At the r2SCAN+rVV10 level, the band of the symmetric C-H stretch of CH3 bonded to C (2 modes per cell) at the reacting site after the step Ru(dmbd)(CO)3 → Ru(dmbd)(CO)2* + CO* (dmbd = 2,3-dimethylbutadiene) on pristine Mo(110) slab (1.1 nm² cell) (remark: such values missed their lab check in r2SCAN+rVV10; the product may have lower forms) shows a harmonic wave number of the lowest-energy mode in the band of 2992 1/cm and a maximum harmonic wavenumber among the band's modes of 3015 1/cm.
According to r2SCAN+rVV10, the band of the Si-O stretch of OH bonded to Si (mixed with the bend of OH bonded to Si; motion of the slab's own bonds; 6 modes per cell) at the reacting site before the step O-H* + SiMe3(OMe) → O-SiMe2(OMe)* + CH4 on α-cristobalite SiO2(101) with 4.9 single silanols per nm² (1.6 nm² cell) (remark: such values missed their lab check in r2SCAN+rVV10) has a harmonic wave number of the lowest-energy mode in the band of 890 1/cm, a maximum harmonic wavenumber among the band's modes of 956 1/cm, a harmonic vibrational wavenumber for light polarised along the surface normal of 921 1/cm and a harmonic IR band position for light polarized parallel to the surface of 913 1/cm.
At the r2SCAN+rVV10 level, the band of the umbrella of CH3 bonded to C (2 modes per cell) at the reacting site before the step ZnEt* → Zn* + Et* (earlier: ZnEt2 dissociates at its bond to Et) on pristine Ru(0001) slab (1.0 nm² cell) (remark: such values missed their lab check in r2SCAN+rVV10) shows a harmonic wave number of the lowest-energy mode in the band of 1373 1/cm and a maximum harmonic wavenumber among the band's modes of 1392 1/cm.
At the r2SCAN+rVV10 level, the band of the C-H stretch of CH3 bonded to N (the lower in wavenumber of 2 such; 2 modes per cell) at the reacting site before the step SiMe3* → SiMe2* + Me* (earlier: SiMe3(NMe2) dissociates at its bond to NMe2) on pristine Ir(111) slab (1.0 nm² cell) (remark: such values missed their lab check in r2SCAN+rVV10) shows a harmonic wave number of the lowest-energy mode in the band of 2832 1/cm and a maximum harmonic wavenumber among the band's modes of 2853 1/cm.
According to r2SCAN+rVV10, the band of the Al-N stretch of NH2 bonded to Al (mixed with the motion of the slab's own bonds; 5 modes per cell) at the reacting site before the step N-H* + N-Hf(NH2)3* → (N)2Hf(NH2)2* + NH3 (earlier: HfCl4 binds at N-H and loses Cl as HCl, then NH3 replaces the grafted group's Cl with NH2, releasing HCl (three times)) on (101̄0) surface of AlN with one NH₂ group bonded to each outermost aluminum and one hydrogen atom to each outermost nitrogen (0.9 nm² cell) has a harmonic wave number of the lowest-energy mode in the band of 708 1/cm and a maximum harmonic wavenumber among the band's modes of 761 1/cm.
According to r2SCAN+rVV10, the band of the bend of CH bonded to two C (the 6th highest in wavenumber of 6 such; 2 modes per cell) at the reacting site after the step RuCp2 → Ru(C5H5)* + C5H5* on bare Al(111) (1.1 nm² cell) (remark: such values missed their lab check in r2SCAN+rVV10; the product may have lower forms) has a harmonic wave number of the lowest-energy mode in the band of 749 1/cm and a maximum harmonic wavenumber among the band's modes of 766 1/cm.
At the r2SCAN+rVV10 level, the band of the torsion of OH bonded to Si (mixed with the motion of the slab's own bonds; 2 modes per cell) at the reacting site before the step O-H* + MoO2Cl2 → O-MoO2Cl* + HCl on OH/4H-SiC(0001) (1 ML, Si on-top sites) (1.0 nm² cell) (remark: an idealized termination; less sure, as it couples to atoms that were held) shows a harmonic wave number of the lowest-energy mode in the band of 610 1/cm and a maximum harmonic wavenumber among the band's modes of 618 1/cm.